Calculated properties

Task: estimate the PBE result for thortveitite-type scandium disilicate (+2% (001) biaxial strain, out-of-plane dimension fixed) (remark: doubtful).
Answer: hole effective mass mh* harmonically averaged over directions 2.117 m₀

Q: What does PBE give for GeO2 (C2/c) (+1.6% biaxial strain in the (001) plane) (remark: doubtful)?
A: The hole effective mass mh* harmonically averaged over directions is 6.789 m₀.

Task: estimate the GFN1-xTB (tight binding) result for monoclinic silicon (C2/m).
Answer: hole effective mass mh* harmonically averaged over directions 0.357 m₀
Measurements on Si (Fd-3m) find a hole mass of 0.5 m_e (single effective mass).

Task: estimate the PBE result for tetragonal Ge₂SnTiO₆ (P4/mmm).
Answer: hole effective mass mh* harmonically averaged over directions 1.377 m₀

Q: What does PBE give for TiSi3O8 (C2/m) (on the lattice of GeSi3O8)?
A: The hole effective mass mh* harmonically averaged over directions is 1.477 m₀.

Task: estimate the PBE result for spinel cadmium indate (remark: doubtful).
Answer: hole effective mass mh* harmonically averaged over directions 3.567 m₀

Task: estimate the PBE result for orthorhombic iron disulfide (Pnnm) (lattice parameters set to FeSe₂ values) (remark: doubtful).
Answer: hole effective mass mh* harmonically averaged over directions 2.067 m₀

Q: What does PBEsol give for rhombohedral ordered ScIn₀.₅Ga₀.₅O₃ (R3) (+1.5% shear deformation between [0001] and [112̄0]) (remark: doubtful)?
A: The hole effective mass mh* harmonically averaged over directions is 1.946 m₀.

Q: What does GLLB-SC give for monoclinic Y₂AlBN₄ (Cm) (P = 5 GPa)?
A: The hole effective mass mh* harmonically averaged over directions is 1.771 m₀.

Task: estimate the rSCAN result for Bi2PbSnO6 (R-3) (remark: doubtful).
Answer: hole effective mass mh* harmonically averaged over directions 0.949 m₀

Q: What does mBJ give for rhombohedral ordered Ga₀.₅Al₀.₅As₀.₂₅Sb₀.₇₅ (R3m) (-2.25% [0001] uniaxial strain)?
A: The hole effective mass mh* harmonically averaged over directions is 0.178 m₀.

Q: What does PBE give for cubic perovskite strontium stannate (+1% [111] uniaxial strain) (remark: doubtful)?
A: The hole effective mass mh* harmonically averaged over directions is 1.032 m₀.